DFT results

Calculations on a surface Pt atom (bonded to 12 Pt; 3.5 Å below the surface's top heavy atom; one of 16 alike) of Pt(111)-(2×2)-O (θ = 1/4, fcc sites) with r²SCAN on r²SCAN+rVV10 geometries yield a spread of the Pt 4f7/2 initial-state shifts across like atoms (highest minus lowest) of 0.21 eV.